First-principles data

Within r2SCAN+rVV10, Ca$_{3}$MgSe$_{4}$(110) [No. 221] is found to have a γ$_{surf}$ of 0.74 J m-2.
Within r²SCAN, LiBaPd(001) [No. 129] is found to have a γ$_{surf}$ of 0.32 J m-2.
LiCaYMg$_{3}$N$_{4}$ [No. 7] was studied in r2SCAN+rVV10, where its density ρ equals 3.52 g/cm3, its energy above the convex hull of competing phases equals 34 meV atom⁻¹ and its cohesive energy equals 4.41 eV atom⁻¹.
Within r²SCAN, CaTa$_{2}$O$_{4}$ [No. 63] is found to have a shear elastic modulus of 66 GPa and a Young's modulus of 176 GPa.
KHf$_{4}$Cu$_{2}$Si$_{4}$P$_{2}$Se$_{2}$F [No. 139] was studied in r2SCAN+rVV10, where its Wulff-averaged surface energy equals 0.34 J m-2, its largest {hkl} Wulff area fraction equals 83 %, its flatness of the crystal's equilibrium form equals 10.28, its elongation of the equilibrium morphology equals 1 and its Wadell sphericity of the Wulff polyhedron equals 0.44.
K$_{3}$VSe$_{4}$ [No. 62] was studied in r2SCAN+rVV10, where its enthalpy of formation equals -1.25 eV atom⁻¹.
Within r2SCAN+rVV10, the (001) surface of Na3NbS4 [P-421c] is found to have a γ$_{surf}$ of 0.37 J m-2.
Zr4Si4As2SeS [P4mm] was studied in r²SCAN, where its Wulff-averaged surface energy equals 0.61 J m-2, its largest {hkl} Wulff area fraction equals 71 %, its flatness of the crystal's equilibrium form equals 4.62, its elongation of the equilibrium morphology equals 1, its Wadell sphericity of the Wulff polyhedron equals 0.63 and its formation energy of a 5 nm nanoparticle equals -0.923 eV atom⁻¹.
W$_{5}$Ni$_{2}$Rh$_{3}$Ir$_{6}$ [No. 6] was studied in r²SCAN, where its calculated band gap equals 0.00 eV.
Ba$_{2}$PF(0001) [No. 166] (atoms: as cut) was studied in r2SCAN+rVV10, where its ionization energy (IE) calculated with a semilocal XC functional equals 3.81 eV and its semilocal EA equals 2.54 eV.
Within the study of adsorption in BEEF-vdW (on RPBE's structures), Ni$_{3}$Sn(0001) [No. 194] (slab: large) is found to have a BEEF-vdW error estimate for E$_{ads}$(H) of 0.09 eV, a BEEF-vdW error estimate for E$_{ads}$(S) of 0.18 eV and a BEEF-vdW ensemble standard deviation of E$_{ads}$(H) − E$_{ads}$(S) of 0.12 eV.
Within PBEsol, Nb$_{2}$CoOsSn$_{2}$(103) [No. 122] (non-spin-polarized) is found to have a work function of 4.33 eV.
Ac3SnS2 [Pmma] was studied in r²SCAN, where its density ρ equals 7.32 g/cm3, its energy above the convex hull of competing phases equals 30 meV atom⁻¹, its cohesive energy equals 5.08 eV atom⁻¹ and its density of states at the Fermi energy equals 0.33 per eV per atom.
MgIn$_{2}$Ti(BO$_{3}$)$_{4}$ [No. 148] was studied in HSE06, where its magnetic moment equals 0.00 μ_B/atom.
Rb$_{3}$BiO$_{3}$ [No. 198] was studied in r2SCAN+rVV10, where its enthalpy of formation equals -1.52 eV atom⁻¹.
LiCa$_{9}$PbCuNi$_{4}$Si$_{8}$O$_{32}$ [No. 1] was studied in r²SCAN, where its density ρ equals 3.78 g/cm3, its energy above the convex hull of competing phases equals 50 meV atom⁻¹ and its cohesive energy equals 5.83 eV atom⁻¹.
Within the study of doping limits (r2SCAN+rVV10, against HSE06's band edges), Li3TaSe4 [P-43m] is found to have a p-type pinning energy relative to the VBM of 1.03 eV, an E$_{C}$ − E$_{F}$ at the n-type doping limit of 0.94 eV and a min(n-type doping limit below CBM, p-type doping limit above VBM) of 0.94 eV.
Within PBEsol, Hf3Pt3In2Sb [Imm2] is found to have a magnetic moment of 0.00 μ_B/atom.
In$_{8}$Ga$_{8}$Al$_{16}$O$_{47}$Te(100) [No. 1] was studied in r²SCAN, where its γ$_{surf}$ equals 0.54 J m-2.
Within HSE06, Zn$_{2}$InTaO$_{6}$ [No. 146] is found to have a calculated smallest direct gap of 4.72 eV.
Co$_{15}$Pt$_{5}$Cu$_{3}$Ga [No. 164] was studied in r²SCAN, where its density ρ equals 12.18 g/cm3, its energy above the convex hull of competing phases equals 53 meV atom⁻¹, its cohesive energy equals 4.84 eV atom⁻¹ and its density of states at the Fermi energy equals 0.53 per eV per atom.
Within r2SCAN+rVV10, the (100) surface of BaCdS2 [Pnma] is found to have a γ$_{surf}$ of 0.75 J m-2.
pseudowollastonite-type YSiO$_{2}$N(100) [No. 15] was studied in r²SCAN, where its γ$_{surf}$ equals 1.48 J m-2.
Cr$_{7}$Se$_{12}$ [No. 12] was studied in r²SCAN (remark: the magnetic order is undecided), where its maximum local magnetic moment equals 2.90 Bohr magnetons, its magnetization equals 0.40 T, its absolute spin polarisation at the Fermi level equals 68 % and its energy of the lowest non-ferromagnetic order relative to the ferromagnetic state equals -3 meV per magnetic atom.